Computed values

rhombohedral KNa$_{2}$Au$_{3}$As$_{2}$ in R$\bar{3}$m, no. 166 by DFT-PBEsol -> Voigt–Reuss–Hill shear modulus 14.66 GPa, modulus of elasticity (Hill average) 38.41 GPa, second-order elastic constant C$_{11}$ 51.45 GPa, second-order elastic constant C$_{12}$ 24.68 GPa, second-order elastic constant C$_{13}$ 22.61 GPa, second-order elastic constant C$_{33}$ 61.32 GPa
Ta4Nb2Mo5W in I4/mmm by PET-OMat-S (machine-learned potential) -> Voigt–Reuss–Hill shear modulus 59.22 GPa, modulus of elasticity (Hill average) 163.1 GPa, highest Gamma-point phonon wavenumber of the calculated cell 242.7 cm^-1, energy of mixing ΔE$_{mix}$ (reference states: Ta$_{2}$NbMo$_{3}$ and Ta$_{2}$NbW$_{3}$, both in space group P4/mmm) 0.699 meV/atom, Poisson's ratio (Voigt–Reuss–Hill average) 0.377, longitudinal sound velocity v$_{l}$ (polycrystalline) 4.826 km/s
TiV2N in P4/nmm by PET-OMAD-S (machine-learned potential) -> Voigt–Reuss–Hill shear modulus 72.11 GPa, modulus of elasticity (Hill average) 192.9 GPa, second-order elastic constant C$_{11}$ 327.0 GPa, second-order elastic constant C$_{12}$ 134.1 GPa, second-order elastic constant C$_{13}$ 133.2 GPa, second-order elastic constant C$_{33}$ 323.7 GPa
trigonal Cd$_{5}$Hg$_{3}$S$_{8}$ in P3m1, no. 156 by Stillinger-Weber (force field) -> Voigt–Reuss–Hill shear modulus 34.27 GPa, modulus of elasticity (Hill average) 87.20 GPa, second-order elastic constant C$_{11}$ 112.0 GPa, second-order elastic constant C$_{12}$ 41.17 GPa, second-order elastic constant C$_{13}$ 37.65 GPa, second-order elastic constant C$_{33}$ 117.2 GPa
orthorhombic Ti$_{3}$Ir$_{2}$AuGa$_{2}$Al in Amm2, no. 38 by SevenNet-0 (machine-learned potential) -> Voigt–Reuss–Hill shear modulus 31.70 GPa, modulus of elasticity (Hill average) 88.49 GPa, Poisson's ratio (Voigt–Reuss–Hill average) 0.396, longitudinal sound velocity v$_{l}$ (polycrystalline) 4.205 km/s, aggregate shear-wave velocity V$_{S}$ 1.746 km/s, Debye temperature Θ$_{D}$ from the average sound velocity 234.3 K
trigonal KAgTiF$_{6}$ in P312, no. 149 by BLYP -> Voigt–Reuss–Hill shear modulus 10.07 GPa, modulus of elasticity (Hill average) 26.72 GPa, second-order elastic constant C$_{11}$ 53.37 GPa, second-order elastic constant C$_{12}$ 34.58 GPa, second-order elastic constant C$_{13}$ 15.83 GPa
tetragonal LaCoP in I4$_{1}$md, no. 109 by PET-OMat-S (machine-learned potential) -> Voigt–Reuss–Hill shear modulus 40.90 GPa, modulus of elasticity (Hill average) 108.4 GPa, second-order elastic constant C$_{11}$ 149.1 GPa, second-order elastic constant C$_{12}$ 81.43 GPa, second-order elastic constant C$_{13}$ 78.37 GPa, second-order elastic constant C$_{33}$ 157.8 GPa
tetragonal CaAgN in P4$_{2}$/mmc, no. 131 by DFT-PBEsol -> Voigt–Reuss–Hill shear modulus 42.39 GPa, modulus of elasticity (Hill average) 109.4 GPa, second-order elastic constant C$_{11}$ 239.0 GPa, second-order elastic constant C$_{12}$ 59.01 GPa, second-order elastic constant C$_{13}$ 37.03 GPa
trigonal NaLiTiF$_{6}$ in P312, no. 149 by PET-MAD-S 1.6 (machine-learned potential) -> Voigt–Reuss–Hill shear modulus 30.58 GPa, modulus of elasticity (Hill average) 77.59 GPa, highest Gamma-point phonon wavenumber of the calculated cell 588.9 cm^-1, Poisson's ratio (Voigt–Reuss–Hill average) 0.269, longitudinal sound velocity v$_{l}$ (polycrystalline) 5.569 km/s, aggregate shear-wave velocity V$_{S}$ 3.133 km/s
Mg2HfTiN4 in P2/m by PET-OMAD-S (machine-learned potential) -> Voigt–Reuss–Hill shear modulus 142.8 GPa, modulus of elasticity (Hill average) 345.2 GPa, Poisson's ratio (Voigt–Reuss–Hill average) 0.209, longitudinal sound velocity v$_{l}$ (polycrystalline) 7.668 km/s, aggregate shear-wave velocity V$_{S}$ 4.652 km/s, Debye temperature Θ$_{D}$ from the average sound velocity 700.8 K
ScZrLiZn in P4mm by MACE-MPA-0 (machine-learned potential) (remark: doubtful: it relaxed to a cell whose proportions differ from the given one's by over 8%) -> Voigt–Reuss–Hill shear modulus 31.63 GPa, modulus of elasticity (Hill average) 80.25 GPa, second-order elastic constant C$_{11}$ 74.97 GPa, second-order elastic constant C$_{12}$ 46.95 GPa, second-order elastic constant C$_{13}$ 46.89 GPa, second-order elastic constant C$_{33}$ 90.85 GPa
YRhPt in Imma by MACE-MPA-0 (machine-learned potential) -> Voigt–Reuss–Hill shear modulus 52.86 GPa, modulus of elasticity (Hill average) 142.0 GPa, Poisson's ratio (Voigt–Reuss–Hill average) 0.343, longitudinal sound velocity v$_{l}$ (polycrystalline) 4.389 km/s, aggregate shear-wave velocity V$_{S}$ 2.144 km/s, Debye temperature Θ$_{D}$ from the average sound velocity 270.5 K
rhombohedral Ge$_{8}$Si$_{7}$C in R3m, no. 160 by PET-OMAD-S (machine-learned potential) -> Voigt–Reuss–Hill shear modulus 46.31 GPa, modulus of elasticity (Hill average) 116.7 GPa, second-order elastic constant C$_{11}$ 145.3 GPa, second-order elastic constant C$_{12}$ 49.80 GPa, second-order elastic constant C$_{13}$ 42.94 GPa, second-order elastic constant C$_{33}$ 169.4 GPa
monoclinic ScClI$_{2}$ in C2/m, no. 12 by PET-MAD-S 1.6+D3(BJ) (machine-learned potential) -> Voigt–Reuss–Hill shear modulus 6.64 GPa, modulus of elasticity (Hill average) 16.77 GPa, Poisson's ratio (Voigt–Reuss–Hill average) 0.263
Sc2CrN3 in C2/m by PET-OMat-S (machine-learned potential) -> Voigt–Reuss–Hill shear modulus 137.6 GPa, modulus of elasticity (Hill average) 335.7 GPa, Poisson's ratio (Voigt–Reuss–Hill average) 0.220, longitudinal sound velocity v$_{l}$ (polycrystalline) 8.982 km/s, aggregate shear-wave velocity V$_{S}$ 5.383 km/s, Debye temperature Θ$_{D}$ from the average sound velocity 804.2 K
tetragonal Ta$_{3}$WMo$_{2}$ in P4/mmm, no. 123 by MACE-MPA-0 (machine-learned potential) -> Voigt–Reuss–Hill shear modulus 82.84 GPa, modulus of elasticity (Hill average) 226.3 GPa, second-order elastic constant C$_{11}$ 470.1 GPa, second-order elastic constant C$_{12}$ 184.6 GPa, second-order elastic constant C$_{13}$ 186.3 GPa, second-order elastic constant C$_{33}$ 471.1 GPa
monoclinic In$_{4}$GeO$_{8}$ in C2/m, no. 12 by MACE-MPA-0 (machine-learned potential) -> Voigt–Reuss–Hill shear modulus 40.76 GPa, modulus of elasticity (Hill average) 103.8 GPa, Poisson's ratio (Voigt–Reuss–Hill average) 0.274, longitudinal sound velocity v$_{l}$ (polycrystalline) 4.686 km/s, aggregate shear-wave velocity V$_{S}$ 2.615 km/s, Debye temperature Θ$_{D}$ from the average sound velocity 358.4 K
Cd2Sn2SeTe3 in R3m by MACE-MPA-0 (machine-learned potential) -> Voigt–Reuss–Hill shear modulus 13.27 GPa, modulus of elasticity (Hill average) 35.70 GPa, second-order elastic constant C$_{11}$ 59.11 GPa, second-order elastic constant C$_{12}$ 31.43 GPa, second-order elastic constant C$_{13}$ 27.82 GPa, second-order elastic constant C$_{33}$ 54.61 GPa
rhombohedral HgGeSb$_{2}$ in R$\bar{3}$m, no. 166 by PET-OMat-S (machine-learned potential) -> Voigt–Reuss–Hill shear modulus 14.86 GPa, modulus of elasticity (Hill average) 40.86 GPa, second-order elastic constant C$_{11}$ 85.90 GPa, second-order elastic constant C$_{12}$ 43.86 GPa, second-order elastic constant C$_{13}$ 38.93 GPa, second-order elastic constant C$_{33}$ 75.74 GPa
tetragonal ScGaAlN$_{3}$ in I4mm, no. 107 by PET-OMat-S (machine-learned potential) -> Voigt–Reuss–Hill shear modulus 141.9 GPa, modulus of elasticity (Hill average) 347.4 GPa, second-order elastic constant C$_{11}$ 419.8 GPa, second-order elastic constant C$_{12}$ 40.56 GPa, second-order elastic constant C$_{13}$ 157.1 GPa, second-order elastic constant C$_{33}$ 344.9 GPa
monoclinic LaYO$_{4}$ in Cm, no. 8 by PET-OMat-S+D3(BJ) (machine-learned potential) -> Voigt–Reuss–Hill shear modulus 52.95 GPa, modulus of elasticity (Hill average) 140.5 GPa, Poisson's ratio (Voigt–Reuss–Hill average) 0.327, longitudinal sound velocity v$_{l}$ (polycrystalline) 5.983 km/s, aggregate shear-wave velocity V$_{S}$ 3.036 km/s, Debye temperature Θ$_{D}$ from the average sound velocity 419.8 K
cubic NiAu$_{3}$In$_{8}$ in Pm$\bar{3}$m, no. 221 by PET-OMAD-S (machine-learned potential) -> Voigt–Reuss–Hill shear modulus 23.24 GPa, modulus of elasticity (Hill average) 63.00 GPa, highest Gamma-point phonon wavenumber of the calculated cell 178.3 cm^-1, energy of mixing ΔE$_{mix}$ (reference states: AuIn$_{2}$ and NiIn$_{2}$, both in space group Fm$\bar{3}$m) -1.492 meV/atom, Poisson's ratio (Voigt–Reuss–Hill average) 0.355, longitudinal sound velocity v$_{l}$ (polycrystalline) 3.251 km/s
trigonal Hg$_{4}$Se$_{3}$Te in P3m1, no. 156 by DFT-PBEsol -> Voigt–Reuss–Hill shear modulus 13.34 GPa, modulus of elasticity (Hill average) 36.62 GPa, second-order elastic constant C$_{11}$ 66.60 GPa, second-order elastic constant C$_{12}$ 42.47 GPa, second-order elastic constant C$_{13}$ 33.77 GPa, second-order elastic constant C$_{33}$ 78.66 GPa
cubic ScAgCuGa in F$\bar{4}$3m, no. 216 by SevenNet-l3i5 (machine-learned potential) -> Voigt–Reuss–Hill shear modulus 11.54 GPa, modulus of elasticity (Hill average) 33.31 GPa, second-order elastic constant C$_{11}$ 102.4 GPa, second-order elastic constant C$_{12}$ 94.54 GPa, second-order elastic constant C$_{44}$ 22.77 GPa, Poisson's ratio (Voigt–Reuss–Hill average) 0.443